Computed values

[PET-OMat-S (machine-learned potential)] Al6AsP5 in Cm, monoclinic: formation enthalpy = -0.6 eV atom⁻¹
[PBE] Mo3CrN4 in P-6m2, (11-20) surface, 5.6 Å film (remark: doubtful): surface energy σ = 2.1 J m⁻²